F diffusion along the Σ9 (221)[1-10] symmetric tilt grain boundary in bcc W by r2SCAN (remark: this method missed its lab check; may depend on the cell's width) => segregation energy referenced to the solute's lowest-energy site in bulk W (negative values favor segregation) -3.68 eV